Calculated properties

Compound, Symmetry, Case, Functional, Remark, Surface energy [J/m²]
Rh3CuZn2, Cmmm, "(010) surface, 12.6 Å film", HSE06, doubtful: it includes the strain energy of another functional's geometry, 1.72
Ag5F6, "C2/m, no. 12", "(010) surface, 14.6 Å thick film", HSE06, doubtful: it includes the strain energy of another functional's geometry, 0.50
CoCu3In6, "P3m1, no. 156", "(11-20) surface, 8.9 Å thick film", r²SCAN, -, 0.76
lanthanum fluoride selenide, "P63/mmc, no. 194", "(11-20) surface, 6.3 Å thick film", PET-OMAD-S (machine-learned potential), -, 0.55
Hf4CN, "I41md, no. 109", "(100) surface, 3.8 Å thick film", PBEsol, -, 2.43
ErMn2Si2, "I4/mmm, no. 139", "(100) surface, 3.8 Å thick film", PBEsol, -, 2.16
hafnium nitride, "P63/mmc, no. 194", "(10-10) surface, 5.4 Å thick film", PBEsol, -, 2.32
TiNb2Ru3, "P4/mmm, no. 123", "(110) surface, 10.7 Å thick film", WC, doubtful: it includes the strain energy of another functional's geometry, 2.53
Pt3NiAl5, "P3m1, no. 156", "(11-20) surface, 6.2 Å thick film", r²SCAN, -, 1.48
MoPt, P4/mmm, "(101) surface, 9.0 Å film", LDA (VWN), doubtful: it includes the strain energy of another functional's geometry, 2.58
Au5In, "P2/m, no. 10", "(110) surface, 11.4 Å thick film", vdW-DF3-opt1, doubtful: it includes the strain energy of another functional's geometry, 0.89
Pt5Pd4, Immm, "(001) surface, 17.5 Å film", PET-MAD-S 1.6 (machine-learned potential), -, 1.93
BaCaZn, P4/nmm, "(100) surface, 9.6 Å film", LDA, doubtful: it includes the strain energy of another functional's geometry, 0.90
TlFeBr3, "Pnma, no. 62", "(001) surface, 7.5 Å thick film", LDA, doubtful: it includes the strain energy of another functional's geometry, 0.24
TaMoO4, "I41md, no. 109", "(100) surface, 10.3 Å thick film", mBEEF, doubtful: it includes the strain energy of another functional's geometry, 1.19
MgPd5Ag4, "P4/mmm, no. 123", "(101) surface, 9.3 Å thick film", HSE06, doubtful: it includes the strain energy of another functional's geometry, 1.28
Y5ScAl4, "P4/mmm, no. 123", "(110) surface, 5.0 Å thick film", HSE06, doubtful: it includes the strain energy of another functional's geometry, 1.11
Rb3CoH6, "Fm-3m, no. 225", "(110) surface, 6.0 Å thick film", r2SCAN+rVV10, -, 0.43
TiCo3, "P63/mmc, no. 194", "(0001) surface, 10.3 Å thick film", r2SCAN+rVV10, doubtful: it includes the strain energy of another functional's geometry, 2.71
zinc oxide, "Pnma, no. 62", "(001) surface, 10.4 Å thick film", r²SCAN, -, 0.67
Ta3Al2C, "P4132, no. 213", "(001) surface, 3.5 Å thick film", WC, doubtful: it includes the strain energy of another functional's geometry, 3.03
ScZrIn, "P63/mmc, no. 194", "(10-10) surface, 4.3 Å thick film", HSEsol+SOC, doubtful: it includes the strain energy of another functional's geometry, 1.61
WMoCr, P3m1, "(11-20) surface, 8.6 Å film", HSE06, doubtful: it includes the strain energy of another functional's geometry, 3.61
Cu2CdGeS3Se, "Cm, no. 8", "(010) surface, 11.7 Å thick film", PBEsol, -, 0.61
Sr3PtGa3Ge2, "P-62m, no. 189", "(10-10) surface, 12.4 Å thick film", HSE12s, doubtful: it includes the strain energy of another functional's geometry, 0.77
uranium trioxide, "P212121, no. 19", "(100) surface, 13.0 Å thick film", PBEsol, -, 0.71
titanium monosilicide, "Cmmm, no. 65", "(100) surface, 16.2 Å thick film", HSEsol, doubtful: it includes the strain energy of another functional's geometry, 1.88
In4GaTe5, "Immm, no. 71", "(010) surface, 12.3 Å thick film", r²SCAN, -, 0.17
Co4Pt5Cu, P4/mmm, "(101) surface, 10.6 Å film", EAM (force field), -, 2.63
NiAs-type titanium monoselenide, -, "(11-20) surface, 5.0 Å thick film", HSE06, doubtful: it includes the strain energy of another functional's geometry, 0.83
Mg2Au4CuSn, R-3m, "(10-10) surface, 6.6 Å film", PET-OMat-S (machine-learned potential), -, 0.78
AgZn2AlSe4, "I-42m, no. 121", "(100) surface, 5.8 Å thick film", r²SCAN, -, 0.62